DFT-HSE06 predicts that Ba2InNbO6 [Fm-3m] has a HSE06 lattice thermal conductivity in the a direction at 300 K from the phonon BTE of 4.92 W m⁻¹ K⁻¹, a phononic thermal conductivity κ_ph parallel to the crystallographic b axis at 300 K from the BTE at the HSE06 level of 4.92 W m⁻¹ K⁻¹, a phonon thermal conductivity along c at 300 K from Boltzmann transport calculations with the HSE06 hybrid functional of 4.92 W m⁻¹ K⁻¹, a phonon MFP at 50% of cumulative κ_L at 300 K from the HSE06 Boltzmann transport equation of 7.1 nm, an isotopically pure mean κ_L at 300 K (HSE06, BTE) of 4.93 W m⁻¹ K⁻¹ and a fractional four-phonon scattering rate Γ_4/Γ_tot of heat-carrying phonons at 300 K from the HSE06 Boltzmann transport equation (BTE) of 16.3 %.

DFT-HSE06 predicts that ordered Mg0.25Zn0.75O [Cm] has a HSE06 lattice thermal conductivity in the a direction at 300 K from the phonon BTE of 30.70 W m⁻¹ K⁻¹, a phononic thermal conductivity κ_ph parallel to the crystallographic b axis at 300 K from the BTE at the HSE06 level of 36.54 W m⁻¹ K⁻¹, a phonon thermal conductivity along c at 300 K from Boltzmann transport calculations with the HSE06 hybrid functional of 30.70 W m⁻¹ K⁻¹, a phonon MFP at 50% of cumulative κ_L at 300 K from the HSE06 Boltzmann transport equation of 159.1 nm, an isotopically pure mean κ_L at 300 K (HSE06, BTE) of 35.06 W m⁻¹ K⁻¹ and a fractional four-phonon scattering rate Γ_4/Γ_tot of heat-carrying phonons at 300 K from the HSE06 Boltzmann transport equation (BTE) of 7.0 %.